gas-phase negative ion formation via e⁻ + TeOF → TeF⁻ + O | r2SCAN-D4//ωB97X-D3(BJ) (remark: not checked against measurements) | thermochemical reaction threshold ΔE(0 K): 2.08 eV
monoclinic ZrO2 (P21/c), Cl on O's site, charge -1, on the O site with 3 Zr at 2.05 to 2.16 Å, atom: Zr with 6 O at 2.14 to 2.25 Å and 1 Cl at 2.44 Å, 2.4 Å from the defect | r2SCAN ΔSCF (remark: such values missed their lab check, which had only other elements; less sure, as charge may have moved towards the hole) | Zr 3d core-level binding energy shift from the defect-free crystal: -2.39 eV | final-state contribution to the Zr 3d core-level shift relative to the perfect crystal: -1.43 eV
gaseous RhO2⁻, singlet, anion of: rhodium dioxide | B2GP-PLYP-D3(BJ)//ωB97X-D3(BJ) | relative electronic energy of the triplet (singlet = 0): 0.64 eV
gas-phase reaction Ru(C2H5)Cp(CO)2 + Si(O)(OSiH3)3 → Ru(C2H4)Cp(CO)2 + Si(OH)(OSiH3)3, second reactant: a molecular model of a non-bridging oxygen, which is an Si-O radical; surface modeled: silica | r2SCAN-D4//ωB97X-D3(BJ) (remark: not checked against measurements) | 298 K reaction enthalpy: -131.3 kJ mol⁻¹
interstitial O at the 180° domain wall on (010) in polar orthorhombic (Pca21) HfO2, locally Pbca wall with tetragonal-mode reversal but no polar-layer shift, moving with O going through the metal plane, one q = -2 defect per 53 Å² of wall, located at (0, 0, 0.5) in the non-polar parent cell | r2SCAN on r2SCAN+rVV10 geometries (remark: not checked against measurements) | domain-wall motion barrier without the defect, for the same wall area: 0.856 eV
Cl on O's site in amorphous In-Zn oxide (In:Zn = 1:1), at an O site originally bonded to In at 2.10 Å, In at 2.14 Å, In at 2.17 Å, In at 2.18 Å | HISS (remark: a learned potential made the glass; not checked against measurements; one site in one model; includes a lasting rearrangement of the glass) | transition level ε(1+/1-) measured down from the CBM: -1.05 eV
the aqueous cleavage of the Sn-O bond of Sn(OH)3-OSn(OH)3 (a cluster model of SnO2) by HF2⁻, 3 further explicit waters, etchant at 1 mol/L, a path on which the metal first binds the new group | LC-ωPBE-D3(BJ)/SMD//B3LYP-D4 (remark: this method missed its lab check; includes the metal's uptake of water; the metal may hold too few waters; forms with a further bridge, which can be much lower, were left out) | Gibbs energy ΔG of the post-reactive complex relative to the reactants at infinite separation (25 °C): -95.5 kJ mol⁻¹
θ-Al2O3 (C2/m), vacancy of Al next to interstitial H, in its lowest form at each charge | HSE06 (remark: not checked against measurements) | transition level ε(1-/2-) measured from the VBM: 1.87 eV | rate of change with pressure of ET − EV for the (-1/-2) level: 7 meV/GPa | pressure coefficient of the energy separation from the (-1/-2) level up to the CBM: 39 meV/GPa